Calculated properties

With HSE06, we obtain for Si on N's site in Al7BN8 (space group Cm) (an ordered alloy, on the 2a site with 1 B + 3 Al neighbours at a mean 1.83 Å) a nearest-neighbor Si-B distance (charge state 0) of 1.94 Å, a silicon displacement from the lattice site in the 0 charge state of 0.07 Å, a nearest-neighbor Si-B distance (charge state -1) of 1.96 Å and a silicon displacement from the lattice site in the -1 charge state of 0.02 Å.